Computed values

Q: What does PBEsol on r2SCAN+rVV10 geometries give for a free-standing (100) film of 6 cation layers cut from polar orthorhombic (Pca21) Hf0.5Zr0.5O2 (polar axis c, Hf and Zr in alternate planes, with 2 HF taken up on each face per 26 Å² cell) (remark: not checked against measurements; the bare film is only metastable)?
A: The energy change from the bare film (per HF taken up, negative if favorable) is -1.879 eV.

Q: What does r2SCAN+rVV10 give for a freestanding (110)-oriented tetragonal ZrO2 (P42/nmc) thin film with a thickness of 6 cation layers (3 adsorbed H2O per face per 26 Å² surface unit cell, indices based on a 3.6 × 3.6 × 5.2 Å unit cell) (remark: this method missed its lab check; the bare film is only metastable)?
A: The energy change from the bare film (per H2O taken up, negative if favorable) is -1.510 eV.

Q: What does LDA on r2SCAN+rVV10 geometries give for a free-standing HfO2 slab (parent phase: antipolar orthorhombic Pbca, orientation: (010), cation layers: 6) (5 adsorbed H2O per face per 50 Å² surface unit cell, indices based on a 10.0 × 5.2 × 5.0 Å unit cell) (remark: the same calculation in r2SCAN+rVV10 missed its lab check; the bare film is only metastable)?
A: The energy change from the bare film (per H2O taken up, negative if favorable) is -1.732 eV.